Q: What does r2SCAN meta-GGA give for ScHfAl6 [P4/mmm, #123]?
A: The nearest-neighbour Al–Al distance is 2.88 angstrom, the first-neighbor distance r(Hf–Al) is 2.88 angstrom and the first-neighbor distance r(Sc–Al) is 2.88 angstrom.

Task: estimate the r2SCAN+rVV10 result for RbAl(NH2)4 [P4/n, #85].
Answer: Rb 4p orbital occupancy per atom 6.0, occupied Rb 4p band centre relative to the VBM -10.06 eV, Al 3p orbital occupancy per atom 1.0, occupied Al 3p band centre relative to the VBM -3.47 eV, N 2p orbital occupancy per atom 4.5 and occupied N 2p band centre relative to the VBM -3.29 eV

Task: estimate the r2SCAN+U result for KCr2SnO8 [P1, #1].
Answer: hole effective mass at 16° from [111] 15 m₀, hole effective mass at 21° from [1−10] 20 m₀ and hole effective mass at 7° from [01−1] 40 m₀

Task: estimate the r2SCAN meta-GGA result for CuAmOS [P4/nmm].
Answer: mean imaginary part of the interband dielectric function from 800 to 2500 nm 4.2

Q: What does r2SCAN+rVV10 give for PbCdIn2I6 [R3, #146]?
A: The hull distance is 76 meV/atom, the cohesive energy per atom is 2.41 eV per atom, the crystallographic density Dx is 5.21 g/cm^3 and the formation enthalpy with spin-orbit coupling is -0.529 eV per atom.

Task: estimate the r2SCAN+rVV10 shifted to the HSE06 gap result for PbInSeI [R3m].
Answer: ordinary index no at 589 nm (E ⊥ c) 3.80 and refractive index along the c axis at 589 nm 4.18

Q: What does r2SCAN meta-GGA give for Y2Ru3Ga5 [Ibam, #72]?
A: The net magnetic moment μ is 0.0 Bohr magnetons per atom.

Task: estimate the r2SCAN meta-GGA result for Li2CuSn2 [I41/amd, #141].
Answer: optical absorption per unit volume of a small spherical particle in water between 400 and 700 nm 13 μm²/μm³ and optical absorption per unit volume of a small spherical particle in water between 700 and 1350 nm 14 μm²/μm³

Q: What does r2SCAN meta-GGA give for Ba3Ag2Zn [Pnma]?
A: The ρλ along the worst axis is 50.4 ×10⁻¹⁶ Ω m².

Q: What does r2SCAN meta-GGA give for BaAu6Al [R-3m, #166]?
A: The mean imaginary part of the interband dielectric function from 800 to 2500 nm is 33.

Q: What does r2SCAN+U give for RbCe(SO4)2·H2O [P21/c, #14]?
A: The elastic constant C46 is 5.0 GPa.

Task: estimate the r2SCAN meta-GGA result for Ti3Ni2Au3 [P-62m, #189].
Answer: mean Bader atomic volume of titanium 9.8 Å^3, mean Bader atomic volume of nickel 14.4 Å^3 and mean Bader atomic volume of gold 21.1 Å^3

Q: What does r2SCAN meta-GGA give for FePd2Pt5 [I4/mmm]?
A: The mean Bader atomic volume of iron is 9.3 Å^3, the mean Bader atomic volume of palladium is 14.3 Å^3 and the mean Bader atomic volume of platinum is 16.3 Å^3.

Task: estimate the r2SCAN meta-GGA result for CaCu2P2 [P4/nmm, #129].
Answer: wavelength of the dip in R(λ) 570 nm and reflectivity at the bottom of the spectral dip 30 %

Task: estimate the r2SCAN meta-GGA result for Mg2Mn3CrS8 [C2/m, #12].
Answer: enthalpy of formation -1.1 eV per atom

Task: estimate the r2SCAN+rVV10 result for CsAgCu2Cl4 [I222, #23].
Answer: Cl 3p orbital occupancy per atom 5.6 and occupied Cl 3p band centre relative to the VBM -3.79 eV

Q: What does r2SCAN meta-GGA give for Al6Am4O12Te [I-43m, #217]?
A: The μ_Am is 6.18 Bohr magnetons and the μ_Te is -0.05 Bohr magnetons.

Task: estimate the r2SCAN meta-GGA result for BaVN3 [Cmcm, #63].
Answer: mean Bader effective charge QB of Ba 1.50 e, mean Bader effective charge QB of V 1.83 e and mean Bader effective charge QB of N -1.11 e

Task: estimate the r2SCAN meta-GGA result for NaGa4 [I4/mmm].
Answer: ε2^inter(0.5 eV) 56, ε2^inter(0.75 eV) 23, ε2^inter(1 eV) 11, ε2^inter(1.25 eV) 8.0, ε2^inter(1.5 eV) 11 and ε2^inter(2 eV) 20

Q: What does r2SCAN meta-GGA give for CrMnAl4 [P4/mmm, #123]?
A: The μ_Cr is -2.22 Bohr magnetons and the μ_Mn is 3.00 Bohr magnetons.

Q: What does r2SCAN+SOC give for Cs3Ag(SeO4)2 [P-3m1, #164]?
A: The valence-band spin splitting is 0.00 meV, the valence-band spin-splitting coefficient α is 0.00 eV Å, the conduction-band spin splitting is 0.00 meV and the spin-splitting strength α in the conduction band is 0.00 eV Å.

Q: What does r2SCAN meta-GGA give for ordered Rb0.75Na0.25F [I4/mmm, #139]?
A: The principal EFG component Vzz at the Na site is -2.06 ×10²¹ V/m², the EFG asymmetry parameter η at the Na site is 0.00, the magnitude of CQ(Na) is 5.19 MHz and the highest Na NQR frequency is 2.59 MHz.

Q: What does r2SCAN+SOC give for Cs6H2Br3Cl [C2/m, #12]?
A: The valence-band spin splitting is 0.00 meV, the valence-band spin-splitting coefficient α is 0.00 eV Å, the conduction-band spin splitting is 0.00 meV and the spin-splitting strength α in the conduction band is 0.00 eV Å.

Q: What does r2SCAN meta-GGA give for CrMnB4 [Immm, #71]?
A: The real part of the dielectric function at 633 nm is 4.3 and the Im(ε) at 633 nm is 17.

Q: What does r2SCAN meta-GGA give for CrZn15 [P-6m2]?
A: The DOS at EF is 0.22 per eV per atom.

Q: What does r2SCAN meta-GGA give for Ni3Al4 [Ia-3d, #230]?
A: The enthalpy of formation is -0.7 eV per atom.

Task: estimate the r2SCAN+rVV10 result for K2MgGeTe4 [I-42m, #121].
Answer: K 3p orbital occupancy per atom 6.0, occupied K 3p band centre relative to the VBM -13.72 eV, Ge 4s orbital occupancy per atom 1.4, occupied Ge 4s band centre relative to the VBM -8.75 eV, Ge 4p orbital occupancy per atom 2.5 and Te 5s orbital occupancy per atom 1.8

Task: estimate the r2SCAN meta-GGA result for CaMnOSe [Pca21].
Answer: E(VB) − E(VB−1) in the spin channel of the valence-band maximum 0.04 eV

Q: What does r2SCAN meta-GGA give for La3Ni4Ga7 [C2/m]?
A: The optical absorption per unit volume of a small spherical particle in water between 400 and 700 nm is 16 μm²/μm³ and the optical absorption per unit volume of a small spherical particle in water between 700 and 1350 nm is 4.6 μm²/μm³.

Q: What does r2SCAN+rVV10 give for La2YSe3 [P-3m1, #164]?
A: The V/N is 27 A^3/atom.

Q: What does r2SCAN+U shifted to the HSE06 gap give for VO2 [P-1]?
A: The n (λ = 589 nm, E at 48° to b) is 2.50, the principal refractive index at 589 nm (21° from a) is 2.59 and the n (λ = 589 nm, E at 61° to b) is 3.10.

Q: What does r2SCAN meta-GGA give for Y6Ru5Ag [Immm, #71] (remark: metallic, and in good metals electrons carry most of the heat)?
A: The Pugh's ratio B/G is 2.41, the longitudinal sound velocity vL is 4.65 km/s, the transverse wave speed cT is 2.40 km/s, the Debye velocity is 2.69 km/s, the Debye temperature is 294 K and the minimal lattice thermal conductivity (k_min) is 0.71 W/mK.